With B3LYP-D4/C-PCM, we obtain for the second transition state in the aqueous cleavage of the Si-N bond of Si(NH2)3-NHCH3 (a cluster model of SiCN) by water (helped by H3PO4) (3 further explicit waters, etchant at 1 mol/L, associative path; at this point: 2 H transfers) a r(Si–N_leaving) of 1.983 Å and an imaginary-mode frequency ν$_{i}$ (magnitude) of 879 1/cm. Calculations on the first intermediate in the aqueous cleavage of the Si-N bond of SiH(NH2)2-NHSiH3 (a cluster model of hydrogen-rich nitride or polysilazane) by HF (3 further explicit waters, etchant at 1 mol/L, associative path; at this point: adduct) with B3LYP-D4/C-PCM yield a r(Si–N_leaving) of 1.735 Å, a silicon–fluorine distance in the new bond of 1.731 Å and an angle between the newly formed bond and the leaving-group bond of 91 °. With B3LYP-D4/C-PCM, we obtain for the first intermediate in the aqueous cleavage of the Si-N bond of Si(OH)3-NHSiH3 (a cluster model of silicon nitride) by F⁻ (1 further explicit water, etchant at 1 mol/L, associative path; at this point: adduct) a r(Si–N_leaving) of 1.739 Å, a silicon–fluorine distance in the new bond of 1.788 Å and an angle between the newly formed bond and the leaving-group bond of 87 °. With B3LYP-D4/C-PCM, we obtain for the fifth intermediate in the aqueous cleavage of the Si-N bond of SiF3-NHSiH3 (a cluster model of silicon nitride) by water (helped by F⁻) (3 further explicit waters, etchant at 1 mol/L, associative path; at this point: adduct) a r(Si–N_leaving) of 1.974 Å. Calculations on the third intermediate in the aqueous cleavage of the Si-N bond of Si(OH)3-NHSiH3 (a cluster model of silicon nitride) by HO2⁻ (keeping its O-O bond) (3 further explicit waters, etchant at 1 mol/L, associative path; at this point: adduct) with B3LYP-D4/C-PCM yield a r(Si–N_leaving) of 2.083 Å. Calculations on the second transition structure in the reaction where the OH⁻ anion cleaves the Si–N bond of Si(OH)$_{3}$–NH$_{2}$ (a molecular model of silicon nitride) in water (4 further explicit waters, etchant at 1 mol/L, associative path; at this point: H transfer) with B3LYP-D4/C-PCM yield a r(Si–N_leaving) of 1.866 Å and an imaginary-mode frequency ν$_{i}$ (magnitude) of 1022 1/cm. Calculations on the second transition state in the aqueous cleavage of the Si-N bond of Si(OH)3-N(SiH3)2 (a cluster model of silicon nitride) by two HF (3 further explicit waters, etchant at 1 mol/L, its parts already together, associative path; at this point: H transfer) with B3LYP-D4/C-PCM yield a r(Si–N_leaving) of 1.742 Å and an imaginary-mode frequency ν$_{i}$ (magnitude) of 391 1/cm. Calculations on the first intermediate in the aqueous cleavage of the Si-N bond of Si(NH2)3-N(CH3)SiH3 (a cluster model of SiCN) by HF with H3O⁺ (3 further explicit waters, etchant at 1 mol/L, its parts already together, associative path; at this point: adduct) with B3LYP-D4/C-PCM yield a r(Si–N_leaving) of 1.726 Å, a silicon–fluorine distance in the new bond of 1.649 Å and an angle between the newly formed bond and the leaving-group bond of 113 °.